First-principles data

| Formula | Symmetry | Case | Theory | Work function φ [eV] |
|---|---|---|---|---|
| CaHf2N3 | P-3m1 | (10-12) surface | r2SCAN meta-GGA | 1.75 |
| monoclinic Pd4AuB (20-1) | C2/c, no. 15 | - | r2SCAN meta-GGA | 5.17 |
| orthorhombic Zr2Cr4Si5 (001) | Ibam, no. 72 | - | r2SCAN meta-GGA | 3.86 |
| monoclinic Eu2Zn2P3 (10-1) | C2/m, no. 12 | - | r2SCAN+rVV10 | 3.80 |
| Mo5C2 | C2/c | (11-1) surface | r2SCAN meta-GGA | 4.20 |
| HoNiGa4 | Cmcm | (150) surface, no spin | r2SCAN meta-GGA | 4.19 |
| Li2Ag4In3 | C2/m | (203) surface | r2SCAN meta-GGA | 3.98 |
| filled beta-Mn-type Mo3Pt2N (110) | - | - | r2SCAN meta-GGA | 4.75 |
| V2Ru | I4/mmm | (102) surface | r2SCAN meta-GGA | 4.23 |
| monoclinic Ni5B2 (111) | C2/c, no. 15 | spin-unpolarized | RPBE | 4.38 |
| C15 CaPt2 | Fd-3m | (111) surface | r2SCAN meta-GGA | 3.03 |
| orthorhombic Pr2Ni7P4 (010) | Pmn21, no. 31 | spin-unpolarized | r2SCAN meta-GGA | 3.51 |